{"formula": "O6Sr2TiZr", "sg": "Fm-3m, #225", "xc": "GGA-PBEsol", "V/N [Å³ per atom]": 12.9}
{"formula": "MoRu4", "sg": "P-6m2, #187", "case": "under biaxial strain of +2% in the (0001) plane", "xc": "GGA-PBEsol", "calculated bandgap energy [eV]": 0.00}
{"formula": "HfSTe", "case": "ultrathin sheet", "xc": "HSE", "calculated Eg^dir [eV]": 1.173}
{"formula": "ClI2Na3", "sg": "P-3m1, #164", "xc": "DFT-LDA", "compression modulus [GPa]": 25}
{"formula": "rhenium ditelluride (ReTe2)", "sg": "P63/mmc, #194", "xc": "rev-vdW-DF2", "D(EF) [states/eV per atom]": 0.906, "energy relative to the R3m phase [meV per atom]": 0.19}
{"formula": "Al2LaO6Y", "sg": "I-42m, #121", "case": "under an applied pressure of 8 GPa", "xc": "SevenNet-0 (machine-learned potential)", "V/N [Å³ per atom]": 10.3}
{"formula": "yttrium trifluoride (YF3)", "sg": "Fm-3m, #225", "xc": "GW (G0W0@PBE)", "calculated Eg^dir [eV]": 9.325}
{"formula": "RuNbN2", "sg": "P2/m", "xc": "PET-OMat-S (machine-learned potential)", "isotropic shear modulus μ (Hill approximation) [GPa]": 90.50, "isotropic Young's modulus in the Voigt–Reuss–Hill (VRH) scheme [GPa]": 243.1, "polycrystalline Poisson's ratio ν (Hill average)": 0.343, "vL (polycrystal) [km/s]": 6.530, "transverse elastic wave velocity in the polycrystal [km/s]": 3.194, "elastic Debye temperature θD [K]": 489.5}